Calculated properties

trigonal CuFeMgAs2 in P3m1
functional: r2SCAN meta-GGA
density ρ: 5.50 g/cm³
energy above the lowest-energy combination of other phases: 83 meV/atom
energy of cohesion: 3.44 eV atom⁻¹
density of states at the Fermi level: 0.28 per eV per atom

triclinic IrAu3OF4 in P-1
functional: r²SCAN+rVV10
density ρ: 11.13 g/cm³
energy above the lowest-energy combination of other phases: 43 meV/atom
energy of cohesion: 3.76 eV atom⁻¹
density of states at the Fermi level: 0.24 per eV per atom

eta-Ni3Ti
functional: r2SCAN meta-GGA
density ρ: 8.17 g/cm³
energy above the lowest-energy combination of other phases: -98 meV/atom
energy of cohesion: 5.13 eV atom⁻¹
density of states at the Fermi level: 0.17 per eV per atom

tetragonal HfCuF2 in P-4
functional: r2SCAN meta-GGA
density ρ: 8.77 g/cm³
energy above the lowest-energy combination of other phases: 137 meV/atom
energy of cohesion: 5.48 eV atom⁻¹
density of states at the Fermi level: 0.32 per eV per atom

triclinic ordered Ga0.5Al1.5O3 in P-1
functional: r2SCAN meta-GGA
density ρ: 4.66 g/cm³
energy above the lowest-energy combination of other phases: 13 meV/atom
energy of cohesion: 6.06 eV atom⁻¹

LiCo2O4 in Fd-3m
functional: r2SCAN meta-GGA
density ρ: 5.04 g/cm³
energy above the lowest-energy combination of other phases: -26 meV/atom
energy of cohesion: 4.72 eV atom⁻¹
density of states at the Fermi level: 0.60 per eV per atom

monoclinic ordered NiTe0.5S0.5 in C2/m
functional: r²SCAN+rVV10
density ρ: 6.72 g/cm³
energy above the lowest-energy combination of other phases: 4 meV/atom
energy of cohesion: 4.22 eV atom⁻¹
density of states at the Fermi level: 0.47 per eV per atom

MoGe3P5 in P-1
functional: r²SCAN+rVV10
density ρ: 4.70 g/cm³
energy above the lowest-energy combination of other phases: 151 meV/atom
energy of cohesion: 4.07 eV atom⁻¹
density of states at the Fermi level: 0.07 per eV per atom

orthorhombic PdO2 in Pbcn, non-spin-polarized
functional: r2SCAN meta-GGA
density ρ: 7.33 g/cm³
energy of cohesion: 3.69 eV atom⁻¹
expt.: PdO2 (rutile, P42/mnm): density = 7.44 g/cm³ (powder, pycnometric)

monoclinic YCoB2O6 in P2/c
functional: r²SCAN+U
density ρ: 4.25 g/cm³
energy above the lowest-energy combination of other phases: 224 meV/atom

tetragonal W3Ge2 in P4/mbm
functional: r2SCAN meta-GGA
density ρ: 15.14 g/cm³
energy above the lowest-energy combination of other phases: 478 meV/atom
energy of cohesion: 5.85 eV atom⁻¹
density of states at the Fermi level: 0.69 per eV per atom

triclinic LaGeP2 in P-1
functional: r²SCAN+rVV10
density ρ: 5.08 g/cm³
energy above the lowest-energy combination of other phases: 82 meV/atom
energy of cohesion: 4.73 eV atom⁻¹